Computed values

Sc₄S₃O₅ (Cm)
functional: GGA-PBEsol
elastic Debye temperature: 365.6 K

GaIn₆Sb₂As₅ (R3m)
functional: HISS
theoretical band gap: 0.00 eV

K₂NaLuF₆ (I4/m), on the lattice of Rb2NaLuF6
functional: HSE06+BSE
remark: doubtful
binding energy of the lowest direct exciton: 3.533 eV
energy of the lowest bright exciton: 5.902 eV
refractive index at 589 nm with excitons: 1.457

α′-Ag3In (Pm-3m), +1% uniaxial strain along [111]
functional: GGA-PBEsol
density of states within about 0.2 eV of the Fermi level: 0.296 states/eV per atom
mean Fermi velocity: 12.18 10⁵ m/s

AuCuBr₆ (R-3)
functional: HSE
energy of formation: -0.08 eV per atom

TiGe (P21/m)
functional: r²SCAN
lattice constant a: 3.619 Å
lattice constant b: 3.691 Å
lattice constant c: 5.114 Å
density: 6.263 g/cm³
mean distance to the nearest neighbour: 2.560 Å
mean distance from Ge to its 9 nearest neighbours: 2.658 Å
experiment: TiGe (orthorhombic, Pmm2): density 5.86 g/cm³

FrCsAt₂ (P4/mmm), +0.8% biaxial strain in the (001) plane
functional: HSE
theoretical smallest direct gap: 3.515 eV

IrPtNi₂Si₂ (P4mm)
functional: LDA
density of states within about 0.2 eV of the Fermi level: 0.396 states/eV per atom